Computed values

Calculations on a (100) thin film of Ca-Pd-In compound CaPd4In2 (around 12 Å in thickness, indices relative to the ordered structure's axes) with HSE06 yield a theoretical bandgap energy of 0.00 eV.

Calculations on a neutral vacancy on the F sublattice (V_F) (next to 8 F, 2 La, 1 Na and 1 Sr) in sodium strontium lanthanum fluoride NaSrLaF6 (P3) (27-atom simulation cell) with PBEsol yield a theoretical largest spacing between adjacent energy levels near the Fermi level of 5.400 eV and a theoretical electronic gap between occupied and empty levels of 0.743 eV.

Calculations on a neutral vacancy on the Ga sublattice (V_Ga) in Ca-La-Cu-Ga compound Ca2LaCu4Ga2 (C2/m) (27-atom simulation cell) with PBEsol yield an average DOS within approximately ±0.4 eV of the Fermi level of 0.607 states/eV per atom.

With PBEsol, we obtain for H substituting for O in BeO (P42/mnm) (1 in 32) a net spin magnetisation per cell of 1 Bohr magnetons and a maximum local spin moment of 0.073 Bohr magnetons.

Calculations on the Mg-In-Al-Cd compound Mg8In6AlCd (I4/mmm) with PBEsol yield a heat of formation of -0.10 eV per atom.

Calculations on a two-dimensional structure of hafnium zirconium selenide Hf3Zr2Se10 with HSEsol yield an electron affinity (EA) of 5.02 eV.

Calculations on a (1 0 0) slab of Fe-Pt-Ni compound Fe3Pt4Ni2 (C2/m) (15.7 Å thick layer) with AM05 yield an average DOS within approximately ±0.2 eV of the Fermi level of 1.020 states/eV per atom, a spin polarization near the Fermi level of -51.19 % and a maximum local spin moment of 3.167 Bohr magnetons.

Calculations on a (001) thin film of Y-Pt-Al compound Y2Pt6Al (about 12 Å thick, orientation given in the ordered crystal's axes, with gold in place of the outermost platinum) with r2SCAN yield a WF of 4.58 eV.

With HSEsol, we obtain for a two-dimensional structure of rhombohedral S2W (3L) a theoretical min. direct gap of 2.195 eV. Measurements on bulk S2W (3R, R3m) find a smallest direct gap of 2.06 eV (77 K, A exciton transition energy, exciton binding not added).

Calculations on the barium platinum arsenide Ba2PtAs2 (C2/m) with rev-vdW-DF2 yield an average DOS within approximately ±0.4 eV of the Fermi level of 0.451 states/eV per atom.

Calculations on the barium bismuth antimonide Ba2BiSb3 (C2/m) with r2SCAN yield a mean atomic volume of 34.1 A^3/atom.

Calculations on Mo at the Sb position (Mo_Sb) in Cu3SbTe4 (Pmn2_1) (on 1 of 4 sublattice sites) with MACE-MPA-0 (machine-learned potential) yield a substitution energy of 0.96 eV.